DFT-LDA gives Hg2SeTe(110) (I-42d, tetragonal) (9.0 Å thin film) an ionization potential of 5.33 eV. MS0 gives a Te_Br center in MnFrBr3 (P63/mmc, hexagonal) (1-in-18 replacement) (remark: not the ground state; doubtful: it includes the strain energy of another functional's geometry) a substitution energy of 2.43 eV. r2SCAN meta-GGA predicts that a Te_Hg[0] center in NiHg2TeO6 (R-3, rhombohedral) (calculated in a cell of 40 atoms) (remark: not the ground state) has a mean outward relaxation of the nearest neighbours around the defect of 0.035 Å and a displacement d_max of the most displaced host atom of 0.422 Å. PBEsol+D3(BJ) predicts that a sheet of Lu2CCl2 (R-3m) (2 layers) has an average electron effective mass of 0.28 m₀.